DFT results

HfO2/SiO2/strained-Si0.75Ge0.25(001) stack (Si in-plane lattice parameter), Si atom (bonded to 3 Si at 2.36 to 2.38 Å and 1 Ge at 2.42 Å; 5.6 Å from the defect's centre; 1.7 Å into the Si0.75Ge0.25 from the Si0.75Ge0.25/SiO2 interface at the channel's upper face) at interstitial H (charge 0; spin moment 1 μB; 1.4 Å into the amorphous SiO2 from the Si0.75Ge0.25/SiO2 interface at the channel's upper face) in a stack | PBEsol ΔSCF on HSE06 geometries (remark: atoms' shifts narrowly missed their lab check; one small model of the interface; the alloy is an ordered stand-in; the frozen core made Si's shifts 12% too large in test molecules) | Si 2p initial-state shift referenced to the same atom without the defect: -0.02 eV | final-state term of ΔEB(Si 2p) relative to the same atom in the defect-free model: -0.01 eV
GaN/SiO2 heterostructure formed on the polar surfaces of GaN, Si atom (bonded to 3 O at 1.58 to 1.60 Å and 1 F at 1.68 Å; bonded to the added F; 2.0 Å into the amorphous SiO2 from the interface at the Ga face (0001) of GaN) at an O vacancy with added F (charge 0; spin moment 1 μB; 1.0 Å into the amorphous SiO2 from the interface at the Ga face (0001) of GaN) in a stack | PBEsol ΔSCF on HSE06 geometries (remark: atoms' shifts narrowly missed their lab check; one small model of the interface; the frozen core made Si's shifts 12% too large in test molecules) | silicon 2p chemical shift excluding final-state screening, referred to the average photoemission line inside the amorphous SiO2 film without the defect: 0.44 eV | core-hole relaxation contribution to the Si 2p chemical shift vs. the defect-free a-SiO2 interior average: -0.28 eV